DFT results

## amorphous SiO2 of ordinary density, built by bond switching, one H2O molecule
r2SCAN+rVV10 results
remark: not checked against measurements; the glass is a bond-switching model; in some cells a lower path may be missing
5-cell median of the bottleneck energy on the easiest permeation path through the glass, relative to the permeant in vacuum: 0.08 eV
ZPE-corrected Ea for permeation (energy maximum on the lowest-barrier route through the amorphous solid, relative to the free gaseous permeant, median of 5 cells): 0.19 eV
activation energy for diffusion, from the most stable site to the top of the easiest path through the glass (median of 5 cells): 0.70 eV
diffusion activation barrier ED with zero-point vibrational energy (deepest well to the highest point on the easiest path through the amorphous matrix, median for 5 cells): 0.70 eV